First-principles data

We ran CCSD(T)//ωB97X-D3(BJ) on the gas-phase dissociation LaCl2Br → LaCl2 + Br (remark: not checked against measurements) and found that its ΔE_diss(0 K) is 4.64 eV.